Computed values

Compound; Symmetry; Method; Hill shear modulus [GPa]; Aggregate Young's modulus Y (VRH) [GPa]; Stiffness matrix element C11 [GPa]; Stiffness matrix element C12 [GPa]; Stiffness matrix element C13 [GPa]; Stiffness matrix element C33 [GPa]
Ba₂SrSb₂; #164; PET-OMat-S (machine-learned potential); 10.35; 27.36; 41.17; 23.23; 17.30; 34.58